amorphous SiO2 with an areal fluorine density of 4.1 atoms/nm², etch step (*O)SiF3 + ClF3(g) → *OClF2 + SiF4(g) (ClF3 breaking the last Si-O back bond; once the site has reacted with 2 HF), four-coordinate Si site, Si-F = 1.56/1.57/1.57 Å and Si-O = 1.60 Å in the initial state, 1.60 Å bond dissociates, 1.45 nm² periodic cell
functional: HSE06-D3(BJ)//r2SCAN+rVV10
remark: not checked against measurements; one patch of a glass that a learned potential made; one site of one small amorphous model; the surface is metastable, as it has a lower form
adsorption energy E_ads before reaction (negative = exothermic): -0.34 eV
relative energy of the separated products (separated reactants = 0): 0.51 eV
ΔE on going from isolated reactants to isolated products at the preferred site among those tested: -0.52 eV
reaction energy from separated reactants to adsorbed products: 0.13 eV